DFT results

Compound, Case, Theory, Remark, log10 k_des (k_des in s⁻¹) for the gaseous product at 250 °C
"methylated amorphous SiO2 as a model for SiOCH, with 2.8 Si–CH3 nm⁻² and 1.4 OH nm⁻²", "reaction C8H18O3P* + H2 → OctPO3H2 + H* at a full inhibitor layer of octylphosphonic acid (bound by OctPO3H2 + OH* → PC8H18O3* + H2O; 0.7 per nm²), 1.45 nm² cell, gas at 10 Pa", transition-state theory on optB88-vdW//r2SCAN+rVV10, r2SCAN+rVV10 missed its lab check on layers' densities and losses; one patch of a glass that a learned potential made; the slab may have a lower form, 10.9